DFT results

compound	space group	system	theory	remark	γ_surf [J/m^2]	expt.
(010)-oriented ordered Zr0.5Ti0.5Si surface	Pmc21, #26	slab thickness = 5.2 Å	DFT-PBEsol	doubtful: it includes the strain energy of another functional's geometry	2.5	-
(11-20)-oriented ordered CdSe0.5Te0.5 surface	P3m1, #156	slab thickness = 4.4 Å	PET-OMat-S (machine-learned potential)	-	0.2	-
(110)-oriented HfZrCN surface	P4/mmm, #123	slab thickness = 6.9 Å	DFT-PBE	-	1.5	-
(001)-oriented Co2P surface	Pnma, #62	slab thickness = 6.5 Å	PET-OMat-S (machine-learned potential)	-	1.8	-
(110)-oriented zinc-blende ZnO surface	-	slab thickness = 8.2 Å	RPBE	doubtful: it includes the strain energy of another functional's geometry	0.7	-
(0001)-oriented GaAs surface	R-3m, #166	slab thickness = 6.7 Å	WC	doubtful: it includes the strain energy of another functional's geometry	0.8	GaAs (zinc-blende, F-43m): surface energy = 0.86 J/m² ((110) face)
(111)-oriented Cu surface	-	slab thickness = 10.3 Å	DFT-PBEsol	-	1.6	Cu (Fm-3m): mean surface energy = 1.67 J/m²
(100)-oriented TiSnO4 surface	Cmmm, #65	slab thickness = 10.0 Å	DFT (LDA)	doubtful: it includes the strain energy of another functional's geometry	1.4	-
(100)-oriented KAg2AsO4 surface	I-42m, #121	slab thickness = 14.7 Å	SevenNet-0 (machine-learned potential)	-	0.3	-
(100)-oriented Pt2GaSb surface	Pmn21, #31	slab thickness = 3.8 Å	PET-MAD-S 1.6 (machine-learned potential)	-	0.8	-
(100)-oriented PtGe2 surface	Pnnm, #58	slab thickness = 11.5 Å	rSCAN	doubtful: it includes the strain energy of another functional's geometry	1.6	-
(001)-oriented rock-salt SnSe surface	-	slab thickness = 11.9 Å	PET-MAD-S 1.6 (machine-learned potential)	-	0.1	-
CsGaS2-mC16	C2/c	(001) surface, 13.8 Å film	DFT-PBE	-	0.4	-
(110)-oriented InP surface	-	slab thickness = 10.5 Å	DFT-PBE	-	0.6	surface energy = 0.86 J/m² ((110) face, fracture surface energy)
(11-20)-oriented ordered In0.5Ga0.5Sb surface	P3m1, #156	slab thickness = 8.9 Å	DFT-PBEsol	-	0.4	-
(100)-oriented ordered Hf0.5Zr0.5Si surface	P21/m, #11	slab thickness = 15.9 Å	DFT-PBE	-	1.8	-